Q: What does r2SCAN give for Sc2SbP (P6_3/mmc, no. 194)?
A: The bulk resistivity times mean free path along the axis where the product is largest is 53.5 ×10⁻¹⁶ Ω m².

Q: What does r2SCAN give for CoFe2Ti3 (P4/mmm, no. 123)?
A: The bulk resistivity times mean free path along the axis where the product is largest is 12.7 ×10⁻¹⁶ Ω m² and the transport spin polarisation is 49 %.

Q: What does r2SCAN give for PdIrSb (P2_1/m, no. 11)?
A: The bulk resistivity times mean free path along the axis where the product is largest is 33.6 ×10⁻¹⁶ Ω m².

Q: What does r2SCAN give for Au2Ag6Sb (Immm, no. 71)?
A: The bulk resistivity times mean free path along the axis where the product is largest is 19.1 ×10⁻¹⁶ Ω m².

Q: What does r2SCAN give for CaBe2Ge2-type Ni2NdAs2?
A: The bulk resistivity times mean free path along the axis where the product is largest is 32.5 ×10⁻¹⁶ Ω m².

Task: estimate the r2SCAN result for Pt6PdSc (P4/mmm, no. 123).
Answer: bulk resistivity times mean free path along the axis where the product is largest 9.77 ×10⁻¹⁶ Ω m²

Task: estimate the r²SCAN+rVV10 result for AgTeSe2 (P4/mmm, no. 123).
Answer: bulk resistivity times mean free path along the axis where the product is largest 15.3 ×10⁻¹⁶ Ω m²

Task: estimate the r2SCAN result for MnCr6V2 (C2/m, no. 12).
Answer: bulk resistivity times mean free path along the axis where the product is largest 24.7 ×10⁻¹⁶ Ω m²

Task: estimate the r2SCAN result for Co2ZrY2 (P4/mbm, no. 127).
Answer: bulk resistivity times mean free path along the axis where the product is largest 25.4 ×10⁻¹⁶ Ω m²

Task: estimate the r2SCAN result for Ga3PdMg (P2_1/c, no. 14).
Answer: bulk resistivity times mean free path along the axis where the product is largest 25.3 ×10⁻¹⁶ Ω m²

Q: What does r2SCAN give for ZnNiCa2 (P2_1/m, no. 11)?
A: The bulk resistivity times mean free path along the axis where the product is largest is 25.3 ×10⁻¹⁶ Ω m².

Task: estimate the r2SCAN result for Sn7Ni2Ba3 (Cmmm, no. 65).
Answer: bulk resistivity times mean free path along the axis where the product is largest 41.4 ×10⁻¹⁶ Ω m²

Task: estimate the r2SCAN result for Rh3NbMg2 (P-3m1, no. 164).
Answer: bulk resistivity times mean free path along the axis where the product is largest 40.8 ×10⁻¹⁶ Ω m²

Task: estimate the r2SCAN result for Al5Ru6Fe (Immm, no. 71).
Answer: bulk resistivity times mean free path along the axis where the product is largest 18.4 ×10⁻¹⁶ Ω m²

Q: What does r2SCAN give for Ga2FeTi (P4/mmm, no. 123)?
A: The bulk resistivity times mean free path along the axis where the product is largest is 37.4 ×10⁻¹⁶ Ω m².

Task: estimate the r2SCAN result for Sc6IrP2 (P-62m).
Answer: bulk resistivity times mean free path along the axis where the product is largest 62.0 ×10⁻¹⁶ Ω m² and transport spin polarisation 34 %

Task: estimate the r2SCAN result for Ag8Pd (I4/mmm, no. 139).
Answer: bulk resistivity times mean free path along the axis where the product is largest 14.1 ×10⁻¹⁶ Ω m²

Task: estimate the r2SCAN result for Ga6In2Mg (P6/mmm, no. 191).
Answer: bulk resistivity times mean free path along the axis where the product is largest 12.8 ×10⁻¹⁶ Ω m²

Task: estimate the r2SCAN result for Au2Sr3Ba (C2/m, no. 12).
Answer: bulk resistivity times mean free path along the axis where the product is largest 47.0 ×10⁻¹⁶ Ω m² and transport spin polarisation -6 %

Q: What does r2SCAN give for In5Ag5Ba2 (Pmmm, no. 47)?
A: The bulk resistivity times mean free path along the axis where the product is largest is 25.8 ×10⁻¹⁶ Ω m².

Q: What does r2SCAN give for BiAgPd2 (P4/mmm, no. 123)?
A: The bulk resistivity times mean free path along the axis where the product is largest is 16.7 ×10⁻¹⁶ Ω m².

Q: What does r2SCAN give for Co2YP2 (P-3m1, no. 164)?
A: The bulk resistivity times mean free path along the axis where the product is largest is 13.4 ×10⁻¹⁶ Ω m².

Q: What does r2SCAN give for PdRh2Nb2 (C2/m, no. 12)?
A: The bulk resistivity times mean free path along the axis where the product is largest is 11.8 ×10⁻¹⁶ Ω m².

Q: What does r2SCAN give for Ba2Pt5Au12 (R-3m)?
A: The bulk resistivity times mean free path along the axis where the product is largest is 22.4 ×10⁻¹⁶ Ω m².